## reaction MoHCp(CO)3* → MoH(cyclo[CCHCHCHCH])(CO)3* + H* on Mo(110) precovered with 11.4 H per nm², simulation cell of 1.75 nm² in the surface plane
harmonic transition-state theory on optB88-vdW//rev-vdW-DF2 results
remark: the same calculation in rev-vdW-DF2 missed its lab check on clean surfaces' barriers; the barrier may be far too high, as the path may not begin at the reactant's lowest pose; may be too fast, as any rise to the separated fragments isn't counted
log10 of the probability of reaction per impinging gas molecule at 300 °C, provided the layer does not block it: 0.0